Simulation summary

When Ba2SnPbO6 (C2/m, #12) is calculated with vdW-DF-cx (remark: doubtful: the cell and its end members may not have kept one structure), the alloy formation enthalpy from the Imma parent compounds BaPbO3 and BaSnO3 is 6.998 meV per atom.